crystal; symmetry; system; method; remark; result
CoPd3Ni3; R3m, rhombohedral; -; EAM (force field); -; wavenumber of the lowest-lying optical phonon at the Brillouin zone centre (negative if imaginary) 43.82 cm⁻¹
CdGa2SiAs4; I-42m, tetragonal; -; PET-OMat-S+D3(BJ) (machine-learned potential); -; B_0 65 GPa
MoPt5; P-62m; -; r2SCAN; doubtful: it includes the strain energy of another functional's geometry; formation energy from the elements -0.16 eV per atom
BaIrGeO6; P312, trigonal; +1% isotropic strain within the (0001) plane; r2SCAN; -; volume 14.8 Å³/atom